formula	symmetry	system	theory	H2O adsorption energy E_ads from the exchange-correlation functional used in this trial [eV]
monoclinic YSbO3	#14	(100) surface	r²SCAN	-0.16
orthorhombic Ag2O3 (silver(III) oxide)	#43	(110) surface	r²SCAN	-1.03